NbSi7C3Ge5 [R3m] by PBEsol -> ΔEf 0.3 eV per atom
Mg₄PbP₂Sb₂ [P4/mmm] by r2SCAN -> ΔEf -0.3 eV per atom
BaBiCuS₂Se [Cmcm] by BLYP (remark: doubtful: it includes the strain energy of another functional's geometry) -> ΔEf -1.0 eV per atom
WAl₂ [I4/mmm] by RPA@r2SCAN -> ΔEf 0.1 eV per atom
Pb₂TiTaO₆ [P4/mmm] by SCAN+rVV10 -> ΔEf -2.5 eV per atom
Mg₂Nb₃O₈ [C2/m] by HSE06 (remark: doubtful: it includes the strain energy of another functional's geometry) -> ΔEf -2.7 eV per atom
Mg2Zn5O7 [Imm2] by HSE06 (remark: doubtful: it includes the strain energy of another functional's geometry) -> ΔEf -1.9 eV per atom
RbKNb2O6 [Amm2] by LDA (remark: doubtful: it includes the strain energy of another functional's geometry) -> ΔEf -2.9 eV per atom